DFT results

We ran r²SCAN on a neutral Au vacancy defect (Vac_Au) in monoclinic AuCu8Ni2 [C2/m] (gold-rich environment) and found that its E_f is 1.26 eV.

When an O self-interstitial (O_i) in H-lanthanum orthoborate (in the growth environment that most promotes this defect) is calculated with r2SCAN with HSE06 band edges (remark: further charges may be stable), the E_form at the VBM (q = +2) is 1.81 eV, the E_form at the VBM (q = +1) is 1.77 eV, the E_form at the VBM (q = 0) is 2.37 eV, the E_form at the VBM (q = -1) is 4.30 eV and the E_form at the VBM (q = -2) is 6.08 eV.

When monoclinic Al4Y2Sr6O15(100) [C2] (O-terminated, with SrYO and Al beneath, from the bulk band edges) is calculated with r²SCAN, the IP is 4.73 eV.

When the Al-Li pair (Al_Hf–Li_i) in monoclinic hafnium(IV) oxide is calculated with r²SCAN, the (+1/0) level relative to the valence band maximum is 0.02 eV.

When orthorhombic In4IrSr(101) [Pmma] (In-terminated, with Sr beneath and, on the other side, Sr-terminated, with In beneath) is calculated with r²SCAN, the average surface energy is 0.91 J m⁻² and the azimuthally averaged mean surface stress (tensile > 0) is 0.8 N/m.

When a (210) slab of tausonite (strontium titanium trioxide) (terminated by a half layer of SrO, with TiO2 beneath) is calculated with r²SCAN, the γ_surf is 1.32 J m⁻².

We ran r2SCAN with HSE06 band edges on Mg on the Cu site (Mg_Cu) in cubic red copper oxide [Pn-3m] and found that its (+1/0) level relative to the valence band maximum is 1.88 eV and its (+1/0) level's depth below the conduction band minimum is 0.15 eV.

When Mg vacancy in Mg3Sb2 [P-3m1] (site 1a at 0 0 0) is calculated with HSE, the (0/-1) level relative to the valence band maximum is 0.00 eV, the (0/-1) level's depth below the conduction band minimum is 0.62 eV, the (-1/-2) level relative to the valence band maximum is 0.02 eV and the (-1/-2) level's depth below the conduction band minimum is 0.60 eV.

We ran r²SCAN on cubic Sr3NF3(210) [Pm-3m] (terminated by a half layer of SrF2, with Sr2NF beneath) and found that its onset of empty surface states below the bulk CB edge is 0.74 eV and its mean in-plane tensile surface stress is 0.2 N/m.

When orthorhombic iron diboride(110) [Pnma] (B-terminated, with FeB beneath) is calculated with r²SCAN, the perpendicular relaxation of the outermost boron atoms away from the slab's central plane is -0.51 Å.

When the (100) surface of LaMg2Ni2 [C2/m] (ending in half a plane of La over Mg) is calculated with r²SCAN, the work function Φ is 2.50 eV.

We ran r2SCAN+U on monoclinic WLuO4(11-1) [P2/c] (O-terminated, with 2 O beneath) and found that its mean in-plane tensile surface stress is 3.3 N/m.

When the (010) surface of Rb2AgAsS4 [P-1] (ending in Rb over S, from the bulk band edges) is calculated with HSE, the electron affinity χ is 1.92 eV.

When the Al-vacancy pair (Al_Sc–Vac_Sc) in C-type scandium sesquioxide is calculated with HSE (remark: the host may rearrange around Al_Sc–v_Sc(+1)), the (+1/0) level relative to the valence band maximum is 1.03 eV and the (+1/0) level's depth below the conduction band minimum is 4.66 eV.

We ran r²SCAN on hole self-trapping in orthorhombic SnZnAsP [I212121] (remark: no self-trapped carrier was found) and found that its polaron stabilization energy is 0.00 eV.

When orthorhombic indium titanate(100) [Pnma] (O-terminated, with In, O, O and InTi beneath) is calculated with r²SCAN, the γ_surf is 1.11 J m⁻².

When a neutral Rb vacancy defect (Vac_Rb) in rhombohedral CdRb4Cl6 [R-3c] (6a site (0, 0, 0.25), Rb-rich conditions) is calculated with r2SCAN+rVV10, the E_f is 5.58 eV.

When the N-H pair (N_C–H_i) in 4H-carborundum [P63mc] is calculated with HSE, the pair binding energy (N_C• + H_i• -> (N_C-H_i)••, positive means attraction) is -0.44 eV and the pair binding energy (N_C• + H_i′ -> (N_C-H_i)×, positive means attraction) is 0.74 eV.

We ran HSE on rhombohedral MoSrF6(0001) [R-3] (terminated by 3 F, with Mo beneath, from the bulk band edges) and found that its IP is 7.87 eV.

We ran r²SCAN on rhombohedral molybdic anhydride(11-20) [R3c] (terminated by a half layer of O, with a half layer of O and O beneath) and found that its energy of occupied surface states above the valence band maximum is 0.50 eV and its mean in-plane tensile surface stress is 0.3 N/m.

We ran HSE on Ge on the Y site (Ge_Y) in cubic yttrium sesquioxide (remark: some electrons of Ge_Y(-2) may be the host's own; some electrons of Ge_Y(-3) may be the host's own) and found that its (-2/-3) level relative to the valence band maximum is 5.28 eV and its (-2/-3) level's depth below the conduction band minimum is 0.38 eV.

When Se vacancy in Ag2ZnGeSe4 [I-4] is calculated with r2SCAN with HSE06 band edges (remark: further charges may be stable), the number of unpaired electrons (q = +2) is 0.00, the number of unpaired electrons (q = +1) is 1 and the number of unpaired electrons (q = 0) is 0.00.

We ran r2SCAN with HSE06 band edges on Mg on the Li site (Mg_Li) in monoclinic ReLi5O6 [C2/m] (4g site at (0, 0.32, 0)) (remark: further charges may be stable; Its formation energy is below zero at every Fermi level, so either the crystal takes up this defect in bulk, or a competing phase that would limit it isn't listed) and found that its spectral width of the emission at room temperature (h⁺ capture, initial q = 0) is 0.66 eV.

When Cr on the Zr site (Cr_Zr) in orthorhombic hafnium zirconate [Cmmm] is calculated with r2SCAN with HSE06 band edges, the emission linewidth at room temperature for electron capture by the 0 charge state is 0.65 eV.

When a Pd self-interstitial (Pd_i) in tetragonal TiPdO4 [I41md] is calculated with r2SCAN with HSE06 band edges (remark: further charges may be stable), the spectral width of the emission at room temperature (h⁺ capture, initial q = +3) is 0.42 eV.

When Ce on Ca's site in CaAlSiO4F [C2/c] is calculated with r2SCAN with HSE06 band edges, the number of unpaired electrons (q = +2) is 0.00, the number of unpaired electrons (q = +1) is 1, the number of unpaired electrons (q = 0) is 2, the number of unpaired electrons (q = -1) is 1, the number of unpaired electrons (q = -2) is 2 and the number of unpaired electrons (q = -3) is 1.

When F on the S site (F_S) in monoclinic As2SeS2 [P21/c] (Wyck. 4e, frac. coords 0.37 0.63 0.38, defect's lowest-energy growth limit) is calculated with r2SCAN+rVV10 with HSE06 band edges (remark: further charges may be stable), the E_form at the VBM (q = +1) is -0.09 eV, the E_form at the VBM (q = 0) is 1.11 eV and the E_form at the VBM (q = -1) is 2.29 eV.

When F on the Se site (F_Se) in rhombohedral AlGaZn3Se6 [R3] (crystallographic site 3a located at 0, 0, 0.63) is calculated with HSE (remark: further charges may be stable), the (+1/-1) level relative to the valence band maximum is 2.52 eV and the (+1/-1) level's depth below the conduction band minimum is 0.06 eV.

We ran r²SCAN on the (101) surface of LiGdCl4 [I41/a] (ending in Cl over Li) and found that its energy of occupied surface states above the valence band maximum is 0.33 eV and its mean in-plane tensile surface stress is 0.3 N/m.

We ran r2SCAN with HSE06 band edges on a Ta vacancy defect (Vac_Ta) in double perovskite TaNdSr2O6 (in the growth environment that most promotes this defect) and found that its E_form at the VBM (q = +3) is 2.87 eV, its E_form at the VBM (q = +2) is 4.18 eV, its E_form at the VBM (q = 0) is 7.40 eV, its E_form at the VBM (q = -1) is 9.08 eV, its E_form at the VBM (q = -3) is 13.17 eV and its E_form at the VBM (q = -5) is 17.89 eV.

We ran r²SCAN on hexagonal Ga2Pt3Ca(10-10) [P6/mmm] (Ga-terminated, with 2 Pt beneath and, on the other side, CaPt-terminated, with Ga beneath) and found that its average surface energy is 1.51 J m⁻² and its azimuthally averaged mean surface stress (tensile > 0) is 1.2 N/m.

When cubic GaAuTi6(110) [Pm-3] (terminated by a half layer of Ti, with 2 Ti and AuGa beneath) is calculated with r²SCAN, the work function Φ is 3.84 eV.